rearranged hydroxylated (OH-terminated) hexagonal La₂O₃(0001) surface at an adsorbed HF coverage of 5.0 nm⁻², removal of one surface atom as LaF3(g), 1.20 nm² supercell by RPBE//r2SCAN+rVV10 (remark: not checked against measurements; a rebuilt layer, which a real surface needn't reach; an upper bound) => E_removal (easiest site found, any ligands from the surface) 2.61 eV
elementary step CH₃NC(CH₃)NC* + * → CH₂NC(CH₃)NC* + H* on Co(0001) by RPBE//rev-vdW-DF2 => E_TS − E_IS, with the adsorbed reactant as initial state 0.99 eV
zinc-blende GaAs (space group F-43m), Be on Ga's site next to a vacancy of As, in its lowest form at each charge by r2SCAN => minimum principal component of the elastic dipole tensor, charge state +2, Fermi level at the valence band maximum (positive for expansion) 4.5 eV, intermediate principal value of the force dipole tensor (elastic dipole, positive for dilation of the crystal) in the +2 charge state, E_F at the valence band top 4.5 eV, largest elastic dipole eigenvalue at charge +2, Fermi energy at the valence-band maximum (positive if the lattice expands) 5.7 eV
P-4m2 InAlP₂ with 6.8×10²⁰ Cd atoms/cm³ occupying 6.25% of the Al positions, ordered alloy supercell, periodic charge-neutral doping, pristine r2SCAN lattice constants, SOC not included by TASK on r2SCAN geometries (remark: the same calculation in HSE06 missed its lab check) => conductivity effective mass of the undoped host with an equal hole concentration in jellium 0.651 m_e, unscreened plasma energy of the pristine host with as many holes and a uniform compensating background charge 1.20 eV
bixbyite indium oxide, Mg–N complex (MgIn–NO), most stable geometry for each charge state by r2SCAN (remark: the supercell may bias an open shell's anisotropy; not checked against measurements) => minimum principal component of the elastic dipole tensor, charge state +2, Fermi level at the valence band maximum (positive for expansion) 1.5 eV, intermediate principal value of the force dipole tensor (elastic dipole, positive for dilation of the crystal) in the +2 charge state, E_F at the valence band top 4.8 eV, largest elastic dipole eigenvalue at charge +2, Fermi energy at the valence-band maximum (positive if the lattice expands) 7.6 eV
amorphous Ga-Zn oxide (Ga:Zn = 5:1), O atom (bonded to 2 Ga and 1 Zn at 1.83 to 2.11 Å), defect-free, quenched sample 3 by LAK on r2SCAN geometries (remark: such values missed their lab check; a learned potential made the glass) => NQCC C_Q for ¹⁷O 4.39 MHz
rhombohedral Sb2Te3 (space group R-3m), Re on Sb's site by r2SCAN+rVV10 with HSE06 band edges (remark: an unsure finite-size correction; spin-orbit coupling matters here, and is left out; less sure for a partly filled d or f shell; a lower state may be missing; a charge may not be stable; this method missed its lab check) => trap level E_t − E_v (+1/0) 0.27 eV, trap depth E_c − E_t (+1/0) 0.16 eV
fluorinated monoclinic HfO2(-111), with 18.3 F per nm², Mo atom (bonded to O and 4 Cl, and to F of the surface) of intact adsorbed MoOCl4, coverage 0.76 per nm² by PBEsol ΔSCF on r2SCAN+rVV10 geometries (remark: its lab check passed, but had no case like this; the surface is metastable, as it has a lower form; its calibration, in a metal, may not carry over; functionals disagree widely; less sure for a transition metal in a compound) => Mo 3d5/2 core ionization energy (relative to the vacuum level of the surface with no adsorbate, calibrated using one experimental peak) 238.50 eV
gas-phase reaction MoO2(acac)2 + C6H5OH → MoO(OC6H5)(acac)2(OH), second reactant: a molecular model of a phenolic hydroxyl; surface modeled: an oxidised carbon mask, or a resist; acac: acetylacetonate by ωB97X-V => hydrogen–oxygen distance across the broken bond in the product 3.21 Å, residual H···O Mayer bond order in the product after cleavage of that bond 0.00, interatomic distance R(Mo-O) of the newly created bond in the product 1.89 Å, Mayer bond order of the product's new molybdenum–oxygen bond 0.94, interatomic distance R(H-O) of the newly created bond in the product 0.97 Å, Mayer bond order of the product's new hydrogen–oxygen bond 0.91
In–N bond cleavage in In(OH)F(H₂O)-NHIn(OH)₂(H₂O) (a cluster model of InN) by HF in aqueous solution, pathway with the entering group first bound to the metal, at 1 M etchant with 3 more explicit waters by PBE0-D3(BJ)/SMD//B3LYP-D4 (remark: this method missed its lab check; includes the metal's uptake of water; the metal may hold too few waters; forms with a further bridge, which can be much lower, were left out) => ΔG_RC relative to isolated reactants (T = 25 °C) -47.1 kJ mol⁻¹, Gibbs energy of activation Δ‡G for TS1 measured from the isolated reactants (formation of the In-F bond, 25 °C) -16.4 kJ mol⁻¹, relative free energy of the pre-cleavage intermediate carrying a new non-aqua ligand on the metal (25 °C, sum of isolated reactants set to zero) -56.9 kJ mol⁻¹, relative Gibbs energy of the post-reaction complex (25 °C, separated reactants as zero) -61.0 kJ mol⁻¹
adsorbate-free MgO(100), reaction MgCl2(CH3CN)2* + 2 H* (on O) → Mg vacancy holding 2 H + MgCl2(CH3CN)2(g) at a top Mg atom (originally bonded to 5 O), 1.41 nm² supercell by ωB97M-V//r2SCAN+rVV10 (remark: not checked against measurements; a state may be metastable) => E_des of the etch product 2.62 eV
amorphous In-Ga-O with In:Ga = 1:2, In atom (neighbours O at 2.12, 2.12, 2.15, 2.20, 2.23 and 2.38 Å; nearest metal Ga at 3.07 Å; 2.59 Å from the defect) at interstitial H (charge +1; as a hydroxyl; nearest metals Ga at 2.4 Å, Ga at 2.5 Å, In at 2.6 Å, Ga at 2.9 Å and In at 3.3 Å) by HSE06 on r2SCAN geometries (remark: such values missed their lab check, which had only other elements; a learned potential made the glass; includes a lasting rearrangement of the glass) => ¹¹⁵In quadrupole coupling C_Q (eQV_zz/h) 189 MHz, asymmetry η_Q of the quadrupole coupling tensor 0.72
indium phosphide (InP) (space group F4̄3m), P vacancy at the In-core 30° Shockley partial, Burgers vector 1/6⟨112⟩, line along ⟨110⟩, glide plane (111), core structure: glide set, with its core atoms paired along the line, one defect per 16.7 Å of line by r2SCAN => distance of the lowest-energy site from the dislocation core centre, charge state +1 2.2 Å, excess Voronoi volume of its most stable site in the clean dislocation core, for charge state +1 -0.8 %
intermediate in the aqueous cleavage of the Si-O bond of SiH2(GeH3)-OH (a cluster model of SiGe) by OH⁻, 3 further explicit waters, etchant at 1 mol/L, associative path; at this point: adduct by B3LYP-D4/C-PCM => Si–O distance to the leaving group 1.696 Å
interstitial H near the interface of HfO2/SiO2 on Si0.75Ge0.25(001) strained to Si, 1.4 Å into the amorphous SiO2 from interface 4, the lower (001) face of Si0.75Ge0.25 against SiO2, bonded to 1 Si at charge +1, bonded to 1 Si at charge -1 by HISS (remark: one site in one model; its rebonding leaves an atom further out short of a bond; the same calculation in HSE06 missed its lab check) => effective correlation energy U (negative for negative-U behavior), charge state 0 0.72 eV
uncoated NiAl(110) substrate, ordered monolayer of the carboxylic acid C19H38O2 (R-COOH → RCOO* + ½ H2, R = octadecyl) by optB88-vdW on rev-vdW-DF2 geometries (remark: not checked against measurements; a small difference, which magnifies errors) => ΔE_rxn per additional molecule for a coverage change from 3.46 to 4.33 nm⁻² (exothermic if negative) -4.1 eV
reaction NiCp(NO)* → Ni(NO)* + (Cp)* on Si-terminated NiSi2(111) precovered with 7.8 Cl per nm², supercell area of 1.15 nm² by harmonic transition-state theory on optB88-vdW//rev-vdW-DF2 (remark: the same calculation in rev-vdW-DF2 missed its lab check on clean surfaces' barriers; an adsorbed state may be short-lived; the surface itself rearranges; the layer rearranges into a higher form than its reference, and a lower one may exist; only an estimate, as no saddle converged; may be too fast, as any rise to the separated fragments isn't counted) => log10 k_fwd (s⁻¹) at 200 °C 0.8, log10 k_fwd (s⁻¹) at 300 °C 2.4, log10 k_fwd (s⁻¹) at 400 °C 3.5
GaAl7N8 (space group Cm), Ir on Ga's site, an ordered alloy by HSE06 => most positive stable charge state 2 e
*Hf(CH₃) → *Hf(CH₂) + *H on the Hf/N-terminated HfN(100) facet by r2SCAN+rVV10//rev-vdW-DF2 (remark: the same calculation in rev-vdW-DF2 missed its lab check; the barrier may be too low, as DFT didn't follow the whole path) => E_TS − E_IS, with the adsorbed reactant as initial state 0.60 eV
SnSSe(S-Sn-Se)/SnS₂ on sliding AbC AcB → AbC BaC, SnSSe on top and its atoms listed from the bottom, anion positions in capital letters, lowest plane first, strained to remove the lattice mismatch by optB86b-vdW (remark: not checked against measurements; sensitive to the choice of valence shells) => E_b (AbC BaC stacking) 20.16 meV/Å^2, activation energy for interlayer sliding from AbC BaC stacking 22.63 meV per unit cell, areal energy barrier to sliding, leaving the AbC BaC stacking configuration 1.900 meV/Å^2, activation energy for interlayer sliding from AbC AcB stacking 18.15 meV per unit cell, maximum interlayer shear stress for sliding out of AbC BaC stacking 434 MPa
pristine Rh(111), ordered monolayer of C6H6O (R-OH → RO* + ½ H2, R = phenyl), surface density 3.22 molecules per nm², 1 in each cell by BEEF-vdW on rev-vdW-DF2 geometries (remark: this kind of calculation missed its lab check; such changes were mostly too negative) => Φ_coated − Φ_uncoated -1.03 eV
β-Ga2O3 (space group C2/m), Ca on Ga's site next to interstitial Li, charge +1, spin 1/2, on the Ga site with 6 O at a mean 2.00 Å, about C1 symmetry, nucleus: O with 3 Ga at 1.84 to 1.97 Å, 2.78 Å from the atom with the most spin by HSE06 => isotropic ¹⁷O hyperfine constant A_iso -14.2 MHz, anisotropic part b of the ¹⁷O hyperfine interaction (A∥ = a_iso + 2b) -11.7 MHz, eQV_zz/h at the ¹⁷O nucleus 4.20 MHz, asymmetry of the EFG tensor 0.48, atomic spin population (Voronoi partitioning) 0.065 electrons, s-orbital spin population in the atom's PAW sphere 0.002 electrons
H-covered (0001) surface of In₀.₂₅Ga₀.₇₅N, reaction H* + H* → H2(g) (recombinative desorption) at two neighbouring top atoms (Ga-H and Ga-H), H adatoms at 0.75 per surface atom, 1.11 nm² cell by HSE06-D3(BJ)//r2SCAN+rVV10 (remark: r2SCAN+rVV10 missed its lab check on barriers; one random arrangement of the alloy) => activation energy E_a 2.57 eV, backward barrier from the adsorbed products 0.35 eV
Mg/Ta(110), single adatom at a close-packed step by transition-state theory on RPBE with PBEsol's prefactor (remark: the same calculation in r2SCAN+rVV10 missed its lab check on barriers) => terrace site-to-site jump frequency per path at 25 °C 2.1e+10 s⁻¹, terrace site-to-site jump frequency per path at 100 °C 5.1e+10 s⁻¹